First-principles data

- potassium tin triiodide (#62): DD-r²SCANH with spin-orbit coupling excess of the least direct gap over the band gap by DD-r2SCANH 0.00 eV
- RbLaS2 (R-3m): DD-r²SCANH with spin-orbit coupling excess of the least direct gap over the band gap by DD-r2SCANH 0.26 eV
- lithium metaborate (#92): DD-r²SCANH excess of the least direct gap over the band gap by DD-r2SCANH 0.00 eV
- SrAs2O6 (P63/mcm): DD-r²SCANH with spin-orbit coupling excess of the least direct gap over the band gap by DD-r2SCANH 0.27 eV
- α-Hg3S2Cl2 (I213): DD-r²SCANH with spin-orbit coupling excess of the least direct gap over the band gap by DD-r2SCANH 0.02 eV
- RbInH2 (I41/amd): DD-r²SCANH with spin-orbit coupling excess of the least direct gap over the band gap by DD-r2SCANH 0.00 eV
- aluminium metaphosphate (#14): DD-r²SCANH excess of the least direct gap over the band gap by DD-r2SCANH 0.00 eV
- rock-salt AgCl (Fm-3m): DD-r²SCANH with spin-orbit coupling excess of the least direct gap over the band gap by DD-r2SCANH 2.15 eV
- BaB2O4 (P21/c): DD-r²SCANH with spin-orbit coupling excess of the least direct gap over the band gap by DD-r2SCANH 0.07 eV
- rock-salt NaF (Fm-3m): DD-r²SCANH excess of the least direct gap over the band gap by DD-r2SCANH 0.00 eV
- calcium magnesium silicide (#62): DD-r²SCANH excess of the least direct gap over the band gap by DD-r2SCANH 0.00 eV
- RbBi2F7 (C2/m): DD-r²SCANH with spin-orbit coupling excess of the least direct gap over the band gap by DD-r2SCANH 0.23 eV